First-principles data

compound & space group & system & functional & remark & result \\
\hline
WSe$_2$ (2H, freestanding monolayer, 4% biaxial tension) with Ta in place of one W atom & - & - & dielectric-dependent range-separated hybrid r²SCAN & such values missed their lab check & (0/-) acceptor level above the valence band 0.82 eV; (0/-) acceptor level below the conduction band 1.13 eV; charge-state transition energy E(0/-1) on the absolute vacuum scale -5.02 eV \\
4H-silicon carbide & - & O$_{C}$-V$_{C}$ associate, at the h site of C and the k site of C, spin moment 1 μB in charge state +1 and 0 μB in charge state 0 & r2SCAN meta-GGA & this method missed its lab check & (+/0) donor level above the valence band 1.32 eV; (+/0) donor level below the conduction band 1.29 eV \\
ordered Ga$_{0.125}$Al$_{0.875}$N & Cm & Nb$_{Al}$, ordered-alloy cell, site 4b, N coordination number 4, mean interatomic distance to these N atoms 1.89 Å & G0W0 from r²SCAN + r²SCAN relaxation energies & less sure for a partly filled d or f shell; the host's gap may be too narrow; a doubtful quasiparticle; not converged with the cell's size; not checked against measurements & (2+/+) double donor level above the valence band 3.04 eV \\
c-silicon & - & Au$_{Si}$-Sn$_{Si}$ associate, spin magnetic moments of 2 and 1 μB in charge states +1 and 0, respectively & DD-r²SCAN & the spin is unsure & (+/0) donor level above the valence band 0.33 eV; (+/0) donor level below the conduction band 0.82 eV \\